* Zr4O (R-3, #148), Zr_{i}^×, 30 atoms per supercell: DFT (PBEsol) mean density of states in a window of roughly ±0.4 eV centred on EF 0.728 states/eV per atom
* ScNiF5 (C2/c), neutral F interstitial, 28-atom cell: DFT (PBEsol) (remark: not the ground state) total spin magnetic moment of the cell 9 μ_B, largest on-site spin moment 1.868 μ_B
* Rb3PtH5 (P4/mbm, #127), Rb_{i}^×, 36 atoms per supercell: LC-ωPBE (remark: doubtful) total spin magnetic moment of the cell 0.250 μ_B, largest on-site spin moment 0.032 μ_B
* LiLa2FeO6 (R-3): r2SCAN+rVV10 (remark: not the ground state) largest on-site spin moment 2.460 μ_B
* LaSbO4 (C2/c): DFT (LDA) calculated widest DOS gap near the Fermi level EF 2.119 eV, calculated electronic gap between occupied and empty levels 2.119 eV
* Mo7Ag (C2/m, #12), Au_{Ag}, 1-in-4 replacement: hybrid DFT (HSE06) mean density of states in a window of roughly ±0.4 eV centred on EF 0.500 states/eV per atom
* BaMnGa2Ge (P2/m, #10), In_{Ga}, 1-in-12 replacement: TASK mean density of states in a window of roughly ±0.4 eV centred on EF 0.361 states/eV per atom
* Y2Pt4Ga3Si (P-4m2), In substituting for Si, 1 in 4: hybrid DFT (HSE06) substitutional energy 0.75 eV
* Ti3TaSn2 (P-3m1, #164), (10-10) face, d_slab = 8.1 Å: vdW-DF-C09 work function Φ 4.00 eV
* Au12Ge (Im-3): hybrid DFT (HSE06) calculated bandgap 0.00 eV
* K2TiBr4I2 (C2/m), (001) surface, 6.2 Å film: PET-OMat-S (machine-learned potential) surface energy per unit area 0.03 J/m2
* YSc5S6 (C2/m, #12), Y_{Sc}^× (site 2 of 3), 36-site supercell, all Δμ = 0 relative to the elemental phases: hybrid DFT (HSE06) (remark: doubtful: it includes the strain energy of another functional's geometry) E_f -0.31 eV